DFT results

crystal; space group; functional; enthalpy of formation [eV atom⁻¹]
YCuAl; Pnma; r2SCAN; -0.46
SrCaSn2O6; Pmc21; r2SCAN; -2.48